DFT results

At the HSE06 level, LiPd(IO3)4 (P-1) shows a largest unsigned sphere-projected magnetic moment among palladium sites of 0.59 μ_B.